CaMgO₂ (calcium magnesium oxide) (space group Pmmn) ((001)-plane biaxial strain: +2.4%) was studied in PBEsol (remark: without LO-TO splitting), where its top zone-centre optical mode equals 514 cm⁻¹.